* GaIn2N3 in P3m1, trigonal, Cd(In) (site 1 of 4), 25% Cd doping: PBE+D3 (remark: doubtful: a missing or small moment may come from starting with too little spin, or none) total spin magnetic moment of the cell 0.000 Bohr magnetons, largest local spin magnetic moment μ_spin 0.000 Bohr magnetons
* GeSi5N8 in I-4, tetragonal, V(N)^× (next to 1 Ge and 2 Si), periodic cell with 28 atoms: DFT-LDA total spin magnetic moment of the cell 0.999 Bohr magnetons, largest local spin magnetic moment μ_spin 0.155 Bohr magnetons
* ferroelectric LiTaO3 in R3c, neutral Ta vacancy, 40-atom cell: DFT (PBE) (remark: doubtful: the moment doesn't fit the electron count, so bands are partly filled on this k-mesh) total spin magnetic moment of the cell 1.524 Bohr magnetons, largest local spin magnetic moment μ_spin 0.453 Bohr magnetons
* h-MgO in P63/mmc, neutral Mg vacancy, 32-atom cell: r2SCAN meta-GGA total spin magnetic moment of the cell 2 Bohr magnetons, largest local spin magnetic moment μ_spin 0.324 Bohr magnetons